Computed values

| Formula | System | Functional | Remark | Result |
|---|---|---|---|---|
| O_i in a-In-Ga-Zn-O (In:Ga:Zn = 4:1:1) | at a site where it rests at charge 0 as a peroxide ion, with O bonded to In at 2.22 Å, In at 2.30 Å, In at 2.30 Å, and O bonded to In at 2.16 Å, In at 2.17 Å, Fermi level at the conduction band minimum, against ½O2 | HISS | a learned potential made the glass; not checked against measurements, and a related check on crystals missed; a single hole may be bound too weakly; one site in one model; includes a lasting rearrangement of the glass | ΔE_f (charge -1) -0.05 eV |
| O vacancy in the vicinity of the a-In3GaZn2O8/a-Al2O3 interface | 4.2 Å deep in a-Al2O3 from interface 1, bonded to 3 Al, for E_F at the valence band edge of a-In3GaZn2O8 and O2 molecules as the reservoir | HSE06 | one site in one model; not checked against measurements | ΔE_f, charge state +1 3.00 eV; ΔE_f, charge state 0 6.68 eV |
| Mo(PF3)2* on Mo(110) | - | rev-vdW-DF2 | this method missed its lab check; some starts fell apart, so it may be short-lived | ΔE_f [Mo(s), HF(g), PH3(g), H2(g) reference] -5.41 eV |
| amorphous gallium zinc oxide (Ga:Zn = 1:5 in atomic ratio) with interstitial oxygen | at a site where it rests at charge 0 as a peroxide ion, with O bonded to Zn at 1.97 Å, Zn at 2.26 Å, Zn at 2.31 Å, Zn at 2.35 Å, and O bonded to Zn at 2.01 Å, Zn at 2.16 Å, Fermi level at the conduction band minimum, against ½O2 | DD-PBE0 | a learned potential made the glass; not checked against measurements, and a related check on crystals missed; one site in one model | ΔE_f (charge 0) 0.62 eV; ΔE_f (charge -2) -2.31 eV |
| Ni(CH3CH(CH3)NC(CH3)NC(CH3)CH3)(iPr-amd) adsorbed on Ni-terminated δ-Ni2Si(100) (axes b < a < c) | iPr-amd: N,N'-diisopropylacetamidinate | optB88-vdW//rev-vdW-DF2 | the same calculation in rev-vdW-DF2 missed its lab check; some starts fell apart, so it may be short-lived | ΔE_f [Ni(s), CH4(g), NH3(g), H2(g) reference] 10.94 eV |
| Al(C2H5)3Cl adspecies on the Al termination of RuAl(100) | - | rev-vdW-DF2 | this method missed its lab check; a pose with a barely broken bond is lower; some starts fell apart, so it may be short-lived | ΔE_f [Al(s), CH4(g), HCl(g), H2(g) reference] 1.12 eV |
| CCHCHCCHC* on Ir(111) | - | rev-vdW-DF2 | this method missed its lab check | E_f (vs. CH4(g), H2(g)) 5.84 eV |
| incorporated water (one molecule, as H2O or two hydroxyls) in low-density InGaZnO4 glass (ρ = 4.75 g·cm⁻³) | at a site beside a void where it rests at charge 0 as two hydroxyls, with O bonded to Zn at 2.08 Å, In at 2.22 Å, Zn at 2.23 Å, and O bonded to Zn at 2.01 Å, In at 2.36 Å, In at 2.37 Å, Fermi level at the conduction band minimum, against water vapour | HSE06 (relaxed in HSE06) | a learned potential made the glass; not checked against measurements, and a related check on crystals missed; without dispersion; one site in one model | ΔE_f (charge 0) -1.48 eV |
| Hf(CH3O)(MeCp)2(CH2) adsorbed on Si-terminated HfSi(210) (axes b < c < a) | - | RPBE//rev-vdW-DF2 | the same calculation in rev-vdW-DF2 missed its lab check | ΔE_f [Hf(s), CH4(g), H2O(g), H2(g) reference] 14.01 eV |
| CH2C–MoSi2(110) adsorption system (tetragonal substrate, molybdenum/silicon surface termination) | - | optB88-vdW//rev-vdW-DF2 | the same calculation in rev-vdW-DF2 missed its lab check | E_f (vs. CH4(g), H2(g)) 1.50 eV |
| C(CH2CH3)CH2CH2CH2CH2 ring adsorbed on Ru(0001) | - | r2SCAN+rVV10//rev-vdW-DF2 | the same calculation in rev-vdW-DF2 missed its lab check; some starts fell apart, so it may be short-lived | E_f (vs. CH4(g), H2(g)) 4.87 eV |
| SiC(CH3)(NCH3)2* on Co(0001) | - | r2SCAN+rVV10//rev-vdW-DF2 | the same calculation in rev-vdW-DF2 missed its lab check; some starts fell apart, so it may be short-lived | formation energy w.r.t. CH4(g) + NH3(g) + SiH4(g) + H2(g) 4.14 eV |